Simulation summary

Crystal; Symmetry; Case; observed; Method; Remark; Result
Ge4SiSn; No. 1; -; -; r2SCAN meta-GGA; -; "lattice constant a 4.088 Å; lattice constant b 7.095 Å; lattice constant c 10.80 Å"
antifluorite GeMg2; No. 225; Be dopant on a Mg site, 1 in 32; -; r2SCAN meta-GGA; -; "lattice constant a 6.341 Å; mean distance from the doped site to its 4 nearest neighbours 2.627 Å; change in volume per atom -1.214 %"
δ-Al3Ni2; -; Co dopant on a Ni site, 1 in 18; -; r2SCAN meta-GGA; -; "lattice constant a 4.003 Å; lattice constant c 4.867 Å; mean distance from the doped site to its 11 nearest neighbours 2.512 Å; change in volume per atom -0.085 %"
BiOS2Sb; No. 67; N dopant on a S site (4-fold site), 1 in 12; -; r²SCAN+D3(BJ); -; "lattice constant a 5.463 Å; lattice constant b 5.443 Å; lattice constant c 13.67 Å; mean distance from the doped site to its 4 nearest neighbours 2.425 Å; change in volume per atom -1.672 %"
AgAl2Ni; No. 123; -; -; r2SCAN meta-GGA; -; "lattice constant a 2.886 Å; lattice constant c 6.683 Å"
CdO6Sn3Zn2; No. 8; -; -; rVV10; -; "lattice constant a 14.44 Å; lattice constant b 5.520 Å; lattice constant c 5.364 Å"
Ge3SSn2Te4; No. 8; Ga dopant on a Ge site (6-fold site), 1 in 9; -; r2SCAN meta-GGA; -; "lattice constant a 7.609 Å; lattice constant b 20.73 Å; lattice constant c 4.543 Å; mean distance from the doped site to its 6 nearest neighbours 3.092 Å; change in volume per atom -1.505 %"
wurtzite-stannite CdCu2GeS4; No. 31; Au dopant on a Cd site, 1 in 4; -; r2SCAN meta-GGA; -; "lattice constant a 7.663 Å; lattice constant b 6.509 Å; lattice constant c 6.298 Å; mean distance from the doped site to its 4 nearest neighbours 2.498 Å; change in volume per atom -0.791 %"
rhombohedral BaO3Ti; -; Co dopant on a Ti site, 1 in 9; -; r2SCAN meta-GGA; -; "lattice constant a 5.682 Å; lattice constant c 6.996 Å; mean distance from the doped site to its 6 nearest neighbours 2.038 Å; change in volume per atom 0.095 %"
rock-salt ScSe; -; Te dopant on a Se site, 1 in 16; -; r2SCAN meta-GGA; -; "lattice constant a 5.492 Å; mean distance from the doped site to its 6 nearest neighbours 2.899 Å; change in volume per atom 1.664 %"
trirutile NiO6Ta2; -; Ru dopant on a Ni site, 1 in 4; -; r2SCAN meta-GGA; -; "lattice constant a 4.761 Å; lattice constant c 9.020 Å; mean distance from the doped site to its 6 nearest neighbours 2.093 Å; change in volume per atom 0.717 %"
Si3Y5; No. 193; La dopant on an Y site (8-fold site), 1 in 20; -; r2SCAN meta-GGA; -; "lattice constant a 8.482 Å; lattice constant c 6.436 Å; mean distance from the doped site to its 8 nearest neighbours 3.166 Å; change in volume per atom 1.188 %"
Sr2ZrAlO6; Fm-3m; W substituting for Zr, 1 in 4; -; r2SCAN meta-GGA; -; "lattice constant a 7.882 Å; mean distance from the doped site to its 6 nearest neighbours 1.922 Å; change in volume per atom -1.860 %"
Al2As2Ga5Sb5; No. 1; P dopant on a Sb site (site 1 of 5), 1 in 10; -; r2SCAN meta-GGA; -; "lattice constant a 4.225 Å; lattice constant b 5.934 Å; lattice constant c 15.24 Å; mean distance from the doped site to its 4 nearest neighbours 2.423 Å; change in volume per atom -2.464 %"
InPd; No. 191; -; -; r2SCAN meta-GGA; -; "lattice constant a 5.606 Å; lattice constant c 4.478 Å"
ordered Si0.5Ge0.25Sn0.25; No. 24; -; -; r2SCAN meta-GGA; -; "lattice constant a 5.757 Å; lattice constant b 5.758 Å; lattice constant c 11.62 Å"
Mg4O7Zn3; No. 160; Ag dopant on a Mg site (site 3 of 4), 8.33% Ag; -; r2SCAN meta-GGA; -; "lattice constant a 3.010 Å; lattice constant c 51.57 Å; mean distance from the doped site to its 6 nearest neighbours 2.260 Å; change in volume per atom 1.928 %"
Ge2ScY; No. 26; -; -; r2SCAN meta-GGA; -; "lattice constant a 3.849 Å; lattice constant b 5.618 Å; lattice constant c 7.754 Å"
AuGa; No. 62; Si dopant on a Ga site, 12.5% Si; -; r2SCAN meta-GGA; -; "lattice constant a 6.305 Å; lattice constant b 3.556 Å; lattice constant c 6.305 Å; mean distance from the doped site to its 8 nearest neighbours 2.714 Å; change in volume per atom -0.397 %"
Ir4Ni; R-3m; Ag substituting for Ni, 1 in 7; -; r2SCAN meta-GGA; -; "lattice constant a 2.704 Å; lattice constant c 32.54 Å; mean distance from the doped site to its 12 nearest neighbours 2.708 Å; change in volume per atom 1.181 %"
Cd3Se3Te2Zn2; No. 8; -; -; HSE06 hybrid DFT; -; "lattice constant a 22.60 Å; lattice constant b 4.330 Å; lattice constant c 6.116 Å; density 5.526 g/cm³; mean distance to the nearest neighbour 2.583 Å; β of the conventional cell 105.4 °"
Ga3PtRu2; No. 123; Mn dopant on a Ru site, 1 in 8; -; r2SCAN meta-GGA; -; "lattice constant a 3.061 Å; lattice constant c 8.925 Å; mean distance from the doped site to its 8 nearest neighbours 2.669 Å; change in volume per atom 0.693 %"
O6Pb3Sn; No. 148; In dopant on a Pb site (site 1 of 2), 16.7% In; -; r2SCAN meta-GGA; -; "lattice constant a 5.884 Å; lattice constant c 14.16 Å; mean distance from the doped site to its 6 nearest neighbours 2.185 Å; change in volume per atom -1.799 %"
CoNiSi4; No. 59; Al dopant on a Co site, 1 in 4; -; r2SCAN meta-GGA; -; "lattice constant a 3.829 Å; lattice constant b 5.436 Å; lattice constant c 7.644 Å; mean distance from the doped site to its 8 nearest neighbours 2.484 Å; change in volume per atom 4.988 %"
SiSrZn; No. 194; -; a = 4.3, c = 9.02 Å (Ni2In type, X-ray diffraction), density 4.13 g/cm³ (Ni2In type, direct density measurement); r2SCAN meta-GGA; -; "lattice constant a 4.271 Å; lattice constant c 9.052 Å; density 4.206 g/cm³; mean distance to the nearest neighbour 2.760 Å; shortest distance between two atoms 2.466 Å"
Ti3CN2; P21/m; Si substituting for C, 1 in 4; -; r2SCAN meta-GGA; -; "lattice constant a 4.339 Å; lattice constant b 4.329 Å; lattice constant c 6.846 Å; mean distance from the doped site to its 6 nearest neighbours 2.306 Å; change in volume per atom 5.015 %"
RhPtAg; P2/m; -; -; r2SCAN meta-GGA; -; "lattice constant a 4.775 Å; lattice constant b 2.762 Å; lattice constant c 6.957 Å; density 14.69 g/cm³; mean distance to the nearest neighbour 2.713 Å; mean distance from Pt to its 12 nearest neighbours 2.773 Å"
AgPdY2; No. 123; -; -; r2SCAN meta-GGA; -; "lattice constant a 3.547 Å; lattice constant c 7.191 Å; density 7.198 g/cm³; mean distance to the nearest neighbour 3.059 Å; shortest distance between two atoms 3.032 Å"
Hf2Si; No. 140; -; a = 6.48, c = 5.21 Å (tetragonal); r2SCAN meta-GGA; -; "lattice constant a 6.558 Å; lattice constant c 5.170 Å"
Nb8Rh; No. 139; -; -; r2SCAN meta-GGA; -; "lattice constant a 9.753 Å; lattice constant c 3.304 Å"
FePt2Ni; P4mm; Al substituting for Fe, 1 in 8; -; r2SCAN meta-GGA; doubtful: the cells may differ in a second way, such as a distortion that only some of them made, so their differences needn't come from the stated change; "lattice constant a 2.761 Å; lattice constant c 7.073 Å; mean distance from the doped site to its 12 nearest neighbours 2.599 Å"
GeMn2Ni3; No. 166; -; -; r2SCAN meta-GGA; -; "lattice constant a 4.830 Å; lattice constant c 11.22 Å"